At the r²SCAN+rVV10 shifted to the HSE06 gap level, BaCsPSe<sub>4</sub> in #11 shows a refractive index in the long-wavelength limit of 2.21, an ion-clamped dielectric constant of 4.87, an optical constant n at 589 nm of 2.33, a Δn(λ → ∞) of 0.070, a refractive-index anisotropy at 589 nm of 0.119 and a photon energy at which the direct absorption coefficient reaches 1 μm⁻¹ of 2.70 eV.
At the r²SCAN shifted to the HSE06 gap level, O<sub>12</sub>Sr<sub>6</sub>Tc<sub>2</sub>Zn in #12 shows a refractive index in the long-wavelength limit of 2.61, an ion-clamped dielectric constant of 6.82, a Δn(λ → ∞) of 1.123, a refractive-index anisotropy at 589 nm of 1.090, a photon energy at which the direct absorption coefficient reaches 1 μm⁻¹ of 1.65 eV and a computed excess of the optical onset over the energy gap of 0.18 eV.
At the r²SCAN+rVV10 shifted to the HSE06 gap level, BrCl<sub>6</sub>Ru in #15 shows a refractive index in the long-wavelength limit of 2.52, an ion-clamped dielectric constant of 6.35, an optical constant n at 589 nm of 2.54, a Δn(λ → ∞) of 0.693, a refractive-index anisotropy at 589 nm of 0.708 and a photon energy at which the direct absorption coefficient reaches 1 μm⁻¹ of 1.51 eV.
According to r²SCAN+rVV10 shifted to the HSE06 gap, AgAuBaTe<sub>2</sub> in #67 has a refractive index in the long-wavelength limit of 3.03, an ion-clamped dielectric constant of 9.21, an optical constant n at 589 nm of 3.52, a Δn(λ → ∞) of 0.484, a refractive-index anisotropy at 589 nm of 0.581 and a photon energy at which the direct absorption coefficient reaches 1 μm⁻¹ of 1.48 eV.
According to r²SCAN+rVV10 shifted to the HSE06 gap, AsF<sub>4</sub>Na in #14 has a refractive index in the long-wavelength limit of 1.51, an ion-clamped dielectric constant of 2.27, an optical constant n at 589 nm of 1.52, a Δn(λ → ∞) of 0.079, a refractive-index anisotropy at 589 nm of 0.085 and an Abbe number V<sub>d</sub> of 48.
According to r²SCAN shifted to the HSE06 gap, Ba7Ag(BO3)6 in P-1 has a refractive index in the long-wavelength limit of 3.21, an ion-clamped dielectric constant of 10.3, an optical constant n at 589 nm of 1.99, a Δn(λ → ∞) of 1.921, a refractive-index anisotropy at 589 nm of 0.955 and a photon energy at which the direct absorption coefficient reaches 1 μm⁻¹ of 0.38 eV.
According to r²SCAN+U shifted to the HSE06 gap, BMnNiO<sub>4</sub> in #7 has a refractive index in the long-wavelength limit of 2.06, an ion-clamped dielectric constant of 4.25, an optical constant n at 589 nm of 2.22, a Δn(λ → ∞) of 0.214, a refractive-index anisotropy at 589 nm of 0.315 and a photon energy at which the direct absorption coefficient reaches 1 μm⁻¹ of 2.35 eV.
At the r²SCAN+rVV10 shifted to the HSE06 gap level, BrClCu in #36 shows a refractive index in the long-wavelength limit of 2.23, an ion-clamped dielectric constant of 4.99, an optical constant n at 589 nm of 2.63, a Δn(λ → ∞) of 0.718, a refractive-index anisotropy at 589 nm of 1.365 and a photon energy at which the direct absorption coefficient reaches 1 μm⁻¹ of 2.45 eV.
At the r²SCAN shifted to the HSE06 gap level, Au<sub>2</sub>CrFeS<sub>4</sub> in #164 shows a refractive index in the long-wavelength limit of 3.19, an ion-clamped dielectric constant of 10.2, an optical constant n at 589 nm of 3.75, a Δn(λ → ∞) of 0.102, a refractive-index anisotropy at 589 nm of 0.438 and a photon energy at which the direct absorption coefficient reaches 1 μm⁻¹ of 1.54 eV.
According to r²SCAN shifted to the HSE06 gap, Na3Pu2TiS6 in C2/m has a refractive index in the long-wavelength limit of 2.57, an ion-clamped dielectric constant of 6.62, an optical constant n at 589 nm of 3.03, a Δn(λ → ∞) of 0.596, a refractive-index anisotropy at 589 nm of 1.795 and a photon energy at which the direct absorption coefficient reaches 1 μm⁻¹ of 1.68 eV.
According to r²SCAN+rVV10 shifted to the HSE06 gap, C<sub>12</sub>H<sub>14</sub>N<sub>2</sub>O in #4 has a refractive index in the long-wavelength limit of 1.70, an ion-clamped dielectric constant of 2.89, an optical constant n at 589 nm of 1.73, a Δn(λ → ∞) of 0.135, a refractive-index anisotropy at 589 nm of 0.149 and an Abbe number V<sub>d</sub> of 31.
According to r²SCAN+U shifted to the HSE06 gap, Cl<sub>3</sub>NiTl in #194 has a refractive index in the long-wavelength limit of 1.97, an ion-clamped dielectric constant of 3.88, an optical constant n at 589 nm of 2.02, a Δn(λ → ∞) of 0.005, a refractive-index anisotropy at 589 nm of 0.007 and an Abbe number V<sub>d</sub> of 27.
According to r²SCAN+rVV10 shifted to the HSE06 gap, HoRb<sub>3</sub>Se<sub>6</sub>Y<sub>2</sub> in #12 has a refractive index in the long-wavelength limit of 2.25, an ion-clamped dielectric constant of 5.07, an optical constant n at 589 nm of 2.39, a Δn(λ → ∞) of 0.097, a refractive-index anisotropy at 589 nm of 0.133 and an Abbe number V<sub>d</sub> of 12.
According to r²SCAN shifted to the HSE06 gap, Hf<sub>2</sub>N<sub>2</sub>O in #12 has a refractive index in the long-wavelength limit of 2.50, an ion-clamped dielectric constant of 6.26, an optical constant n at 589 nm of 2.64, a Δn(λ → ∞) of 0.420, a refractive-index anisotropy at 589 nm of 0.558 and an Abbe number V<sub>d</sub> of 13.
According to r²SCAN shifted to the HSE06 gap, S<sub>2</sub>ScTl in #194 has a refractive index in the long-wavelength limit of 2.71, an ion-clamped dielectric constant of 7.33, an optical constant n at 589 nm of 2.92, a Δn(λ → ∞) of 0.096, a refractive-index anisotropy at 589 nm of 0.112 and a photon energy at which the direct absorption coefficient reaches 1 μm⁻¹ of 3.23 eV.
According to r²SCAN+rVV10 shifted to the HSE06 gap, Br<sub>4</sub>KOV in #5 has a refractive index in the long-wavelength limit of 2.24, an ion-clamped dielectric constant of 5.03, an optical constant n at 589 nm of 2.96, a Δn(λ → ∞) of 0.425, a refractive-index anisotropy at 589 nm of 1.679 and a photon energy at which the direct absorption coefficient reaches 1 μm⁻¹ of 1.95 eV.